DFT results

An O atom (bonded to 1 In, 1 Ga and 2 Zn; 3.12 Å from the defect) at interstitial H (charge +1; as a hydroxyl; nearest metals Zn at 2.4 Å, Ga at 2.4 Å, In at 2.4 Å, In at 2.5 Å and Zn at 2.6 Å) in a-InGaZnO (In:Ga:Zn = 5:1:3) was studied in DFT (r2SCAN) (remark: such values missed their lab check; a learned potential made the glass), where its ¹⁷O quadrupolar coupling constant C_Q equals 2.24 MHz and its EFG tensor asymmetry equals 0.55. A Cl atom (in CH3AlClO3; bonded to Al; accepting an H bond from O) of the adsorbed product of the step O-AlMeCl* + O3 → O-AlCl(CH2-OOOH)* (earlier: AlMe2Cl monomer binds at O-H and loses Me as CH4) on α-cristobalite SiO<sub>2</sub> (101) with silanol number α<sub>OH</sub> = 4.9 nm⁻² (single silanols) (coverage 0.61 × 10¹⁴ cm⁻²) was studied in PBEsol ΔSCF on r2SCAN+rVV10 geometries (remark: its lab check passed, but had no case like this; the product may have lower forms), where its Cl 2p3/2 core ionization energy (relative to the vacuum level of the surface with no adsorbate, calibrated using one experimental peak) equals 204.94 eV.